A complex of a substitutional gallium impurity at the zinc site and a substitutional silver impurity at the zinc site in ZnO (charge +1, spin 1/2, about C1 symmetry, nucleus: Ag with 4 O at 2.08 to 2.43 Å, part of the defect and with the most spin) was studied in HSE06 (remark: transition-metal guests' couplings missed their lab check; the orbital term is left out, and may be large), where its principal ¹⁰⁷Ag hyperfine value (smallest in size) equals 46.2 MHz, its principal ¹⁰⁷Ag hyperfine value (middle in size) equals 60.2 MHz, its principal ¹⁰⁷Ag hyperfine value (largest in size) equals 137 MHz and its core-polarization part of the isotropic ¹⁰⁷Ag hyperfine coupling equals 16.5 MHz.